First-principles data

When the reaction O-[C4H12NSi]* + MoO2Cl2 → O-MoOCl2(O[C4H12NSi])* at a full inhibitor layer of bis(dimethylamino)dimethylsilane (bound by SiMe2(NMe2)2 + H* → SiC4H12N* + C2H7N; 2.0 per nm²) on amorphous MoO3 with 4.1 OH/nm² (model of the native oxide on Mo) (1.46 nm² cell, gas at 10 Pa) is calculated with transition-state theory on HSE06-D3(BJ)//r²SCAN+rVV10 (remark: not checked against measurements; one patch of a glass that a learned potential made; with estimated vibrations), the log10(k/s⁻¹) from the adsorbed state at 400 °C is -1.1.

We ran transition-state theory on rev-vdW-DF2//r²SCAN+rVV10 on the reaction C6H15O3Si* → C6H14O3Si + H* at a full inhibitor layer of trimethoxy(propyl)silane (bound by Si(nPr)(OMe)3 → SiC6H15O3* + ½ H2; 1.8 per nm²) on Pt(111) (clean surface) (1.67 nm² cell) (remark: r2SCAN+rVV10 missed its lab check on layers' densities and losses; the loss may only thin the layer) and found that its log10 of the net turnover frequency in s⁻¹ at 150 °C, neglecting competing reactions is 2.8, its log10 of the net turnover frequency in s⁻¹ at 250 °C, neglecting competing reactions is 6.3, its log10 of the net turnover frequency in s⁻¹ at 350 °C, neglecting competing reactions is 8.3 and its log10 of the net turnover frequency in s⁻¹ at 450 °C, neglecting competing reactions is 9.2.

We ran transition-state theory on r²SCAN+rVV10 on MoCl5 adsorbed on (2×2) oxygen-covered Ru(0001) surface (¼ ML in threefold hcp sites) (1.01 nm² cell) (remark: not checked against measurements) and found that its Arrhenius activation energy for molecular desorption (250 °C) is 4.14 eV, its log10 of the frequency factor for molecular desorption in s⁻¹ at 250 °C is 18.5, its log10 k_des (k_des in s⁻¹) for desorption of the intact molecule at 150 °C is -30.9, its log10 k_des (k_des in s⁻¹) for desorption of the intact molecule at 250 °C is -21.4, its log10 k_des (k_des in s⁻¹) for desorption of the intact molecule at 350 °C is -15.0 and its log10 k_des (k_des in s⁻¹) for desorption of the intact molecule at 450 °C is -10.4.

We ran optB88-vdW//r²SCAN+rVV10 on tetrakis(dimethylamido)hafnium adsorbed on a full inhibitor layer of 1-hexene (bound by BuCHCH2 → C6H11* + ½ H2; 3.4 per nm²) on bare W(110) (1.48 nm² cell) (remark: not checked against measurements) and found that its ΔE_ads for the molecularly adsorbed state (negative = stable) is -1.14 eV.

We ran HSE06-D3(BJ)//r²SCAN+rVV10 on the reaction F* + Hf(MeCp)2Me(OMe) → Me* + Hf(MeCp)2F(OMe) (Hf(MeCp)2Me(OMe) = methoxo(methyl)bis(methylcyclopentadienyl)hafnium) on amorphous SiO2 with a surface F density of 4.1 nm⁻² (1.45 nm² cell) (remark: r2SCAN+rVV10 missed its lab check on barriers; a lower path may exist; one patch of a glass that a learned potential made; the slab has a lower form) and found that its TS energy relative to separated reactants is 0.27 eV.

When the reaction Ru(chd)(CO)3 → Ru(CO)3* + chd* (Ru(chd)(CO)3 = tricarbonyl(1,3-cyclohexadiene)ruthenium) on Cu(111) (clean surface) (0.88 nm² cell, gas at 10 Pa) is calculated with transition-state theory on rev-vdW-DF2//r²SCAN+rVV10 (remark: this method missed its lab check on sticking probabilities; a lower path may exist; a lower, reacted state exists; crowded by its periodic images), the log10 of the reverse rate constant in s⁻¹ at 250 °C is 6.8 and the base-10 logarithm of the per-site forward rate in s⁻¹ at 250 °C, assuming no reverse reaction is 4.0.

We ran r²SCAN+rVV10 on the reaction Si3H8 → SiH(SiH3)2* + H* (opening one of the surface's Si-Si bonds) on Si(110):H with one Si–H bond per top-layer atom (1.25 nm² cell) (remark: not checked against measurements) and found that its reaction energy from the separated reactants to the adsorbed products is 0.71 eV.

We ran transition-state theory on rev-vdW-DF2//r²SCAN+rVV10 on the reaction Ru(tmm)(CO)3 → Ru(tmm)(CO)2* + CO (Ru(tmm)(CO)3 = tricarbonyl(trimethylenemethane)ruthenium) at a full inhibitor layer of butylphosphonic acid (bound by BuPO3H2 + OH* → PC4H10O3* + H2O; 4.7 per nm²) on OH-terminated amorphous Ta2O5 (4.7 OH nm⁻²) (1.27 nm² cell, gas at 10 Pa) (remark: not checked against measurements; a structure isn't fully relaxed; from a constrained structure, not a true saddle; one patch of a glass that a learned potential made; other bonds change too; the inhibitors move aside, over an unknown barrier; the slab has a lower form; with estimated vibrations) and found that its log10(k/s⁻¹) from the adsorbed state at 250 °C is -82.8.

When RuO4 adsorbed on a full inhibitor layer of methanesulfonic acid (bound by MeSO3H → CH3SO3* + ½ H2; 5.6 per nm²), less one molecule per cell, on bare (100) face of TiN (1.78 nm² cell) is calculated with transition-state theory on r²SCAN+rVV10 (remark: not checked against measurements; with estimated vibrations), the Arrhenius activation energy for molecular desorption (250 °C) is 4.59 eV, the log10 of the frequency factor for molecular desorption in s⁻¹ at 250 °C is 16.8, the log10 k_des (k_des in s⁻¹) for desorption of the intact molecule at 150 °C is -37.8, the log10 k_des (k_des in s⁻¹) for desorption of the intact molecule at 250 °C is -27.4 and the log10 k_des (k_des in s⁻¹) for desorption of the intact molecule at 350 °C is -20.3.

When the reaction Ru(C6H6)(chd·H)* + H2 → RuH(C6H6)* + chd·H2 on amorphous Al2O3 with 7.2 OH per nm², carrying the product of O-H* + Ru(C6H6)(chd) → O-Ru(C6H6)(chd·H)* (1.11 nm² cell, gas at 10 Pa) is calculated with transition-state theory on optB88-vdW//r²SCAN+rVV10 (remark: not checked against measurements; a higher saddle may lie on the way; a lower path may exist; one patch of a glass that a learned potential made; the slab has a lower form), the log10 of the net turnover frequency in s⁻¹ at 150 °C, neglecting competing reactions is -11.0, the log10 of the net turnover frequency in s⁻¹ at 250 °C, neglecting competing reactions is -7.3, the log10 of the net turnover frequency in s⁻¹ at 350 °C, neglecting competing reactions is -4.9 and the log10 of the net turnover frequency in s⁻¹ at 450 °C, neglecting competing reactions is -3.2.

We ran transition-state theory on HSE06-D3(BJ)//r²SCAN+rVV10 on tetrakis(dimethylamido)hafnium adsorbed on a full inhibitor layer of CF3C2H4SH (bound by CF3C2H4SH + OH* → C3H4SF3* + H2O; 3.3 per nm²) on OH-terminated amorphous HfO2 (6.7 OH nm⁻²) (1.19 nm² cell, gas at 10 Pa) (remark: not checked against measurements; one patch of a glass that a learned potential made; with estimated vibrations) and found that its log10 of the equilibrium fractional coverage by the intact molecule at 250 °C, ignoring reactions is -8.3.

When the reaction [C6H6N]* + Ru(EtCp)2 → EtCp* + [C6H6N]Ru(EtCp) (Ru(EtCp)2 = bis(ethylcyclopentadienyl)ruthenium) at a full inhibitor layer of aniline (bound by aniline + OH* → C6H6N* + H2O; 3.6 per nm²), less one molecule per cell, on OH-covered wurtzite CoO(0001) (5.7 bridging OH/nm²) as a model for the native oxide on Co (1.40 nm² cell, gas at 10 Pa) is calculated with transition-state theory on r²SCAN+rVV10 (remark: not checked against measurements; from a constrained structure, not a true saddle; with estimated vibrations), the log10 of the net turnover frequency in s⁻¹ at 150 °C, neglecting competing reactions is -29.6, the log10 of the net turnover frequency in s⁻¹ at 250 °C, neglecting competing reactions is -23.5 and the log10 of the net turnover frequency in s⁻¹ at 350 °C, neglecting competing reactions is -19.6.

When AlCl3 adsorbed on a full inhibitor layer of aniline (bound by aniline → C6H6N* + ½ H2; 2.6 per nm²), less one molecule per cell, on Mo(110) (clean surface) (1.54 nm² cell) is calculated with transition-state theory on r²SCAN+rVV10 (remark: not checked against measurements; with estimated vibrations), the Arrhenius activation energy for molecular desorption (250 °C) is 3.21 eV, the log10 of the frequency factor for molecular desorption in s⁻¹ at 250 °C is 16.9, the log10 k_des (k_des in s⁻¹) for desorption of the intact molecule at 150 °C is -21.3, the log10 k_des (k_des in s⁻¹) for desorption of the intact molecule at 250 °C is -14.0 and the log10 k_des (k_des in s⁻¹) for desorption of the intact molecule at 350 °C is -9.0.

When the reaction Co(C5H5)(CO)* + H2 → CoH(C5H5)(CO)* + H* (with that H on an atom that held the fragment) on amorphous Si3N4 with 4.3 NH2 and 4.3 NH per nm², carrying the product of CoCp(CO)2 → Co(C5H5)(CO)* + CO (1.16 nm² cell) is calculated with optB88-vdW//r²SCAN+rVV10 (remark: not checked against measurements; a spin crossing wasn't calculated; from a constrained structure, not a true saddle; its edge-sharing tetrahedra may be unusually reactive; its electronic state is in doubt; one patch of a glass that a learned potential made; the precursor's own reaction is doubtful; the slab has a lower form), the barrier height measured from the adsorbed state is 0.83 eV and the TS energy relative to separated reactants is 0.71 eV.

We ran r²SCAN+rVV10 on the reaction Ru(acac)2(CO)2 → Ru(acac)2(CO)* + CO (Ru(acac)2(CO)2 = bis(acetylacetonato)dicarbonylruthenium) on OH-terminated amorphous TiO2 (4.1 OH nm⁻²) (1.46 nm² cell) (remark: one patch of a glass that a learned potential made) and found that its Ru–O bond length of the newly formed bond in the product is 2.16 Å.

We ran transition-state theory on rev-vdW-DF2//r²SCAN+rVV10 on H2 adsorbed on Cu2O(100) with 5.6 bridging OH per nm² (a model of copper's native oxide), carrying the product of O-H* + MoF6 → O-MoF5* + HF (1.43 nm² cell, gas at 10 Pa) (remark: not checked against measurements; the precursor's own reaction is doubtful) and found that its log10 of the equilibrium fractional coverage by the intact molecule at 250 °C, ignoring reactions is -7.8.

When tetrakis(tert-butoxo)hafnium adsorbed on 4H-SiC(0001), with one OH on each top Si atom (1.80 nm² cell) is calculated with r²SCAN+rVV10 (remark: on the hexagonally stacked one of this polytype's two terraces), the min. d(H···H) between adsorbate and surface is 2.16 Å and the total Bader charge of the adsorbed molecule is 0.03 e.

We ran HSE06-D3(BJ)//r²SCAN+rVV10 on the reaction Hf(NEtMe)4 → Hf(NEtMe)3* + NEtMe* (with further changes of bonds; Hf(NEtMe)4 = tetrakis(ethylmethylamido)hafnium) on hydroxylated (0001) surface of wurtzite ZnO with 5.6 bridging OH groups per nm² (1.08 nm² cell) (remark: r2SCAN+rVV10 missed its lab check on barriers; crowded by its periodic images; includes a rearrangement of the surface; the polar slab has an unscreened field) and found that its barrier height measured from the adsorbed state is 0.63 eV.

We ran optB88-vdW//r²SCAN+rVV10 on the reaction MoCl5 → MoCl4* + Cl* at a full inhibitor layer of butanethiol (bound by BuSH → C4H9S* + H*; 3.6 per nm²) on clean CoSi2(111) surface with Si-Co-Si trilayer termination (1.10 nm² cell) (remark: not checked against measurements; from a constrained structure, not a true saddle) and found that its TS energy relative to separated reactants is -1.50 eV and its ΔE_TS, inhibited minus uninhibited surface, each at its best site is 0.79 eV.